r²SCAN run on GaSc8YS10 in P-1, no. 2 finished: density = 3.43 g/cm³, energy above competing phases = 44 meV/atom, cohesive energy = 5.50 eV/atom, states at Fermi level = 0.24 per eV per atom
r2SCAN+U run on Mo2Ag6O9 in R-3m, no. 166 finished: density = 6.33 g/cm³
r²SCAN run on AcLi3N2 in Ia-3, no. 206 finished: density = 5.43 g/cm³, energy above competing phases = 12 meV/atom, cohesive energy = 3.69 eV/atom
r²SCAN run on Ti4Sr4CN7 in P-42m, no. 111 finished: density = 4.61 g/cm³, energy above competing phases = 106 meV/atom, cohesive energy = 5.56 eV/atom, states at Fermi level = 0.32 per eV per atom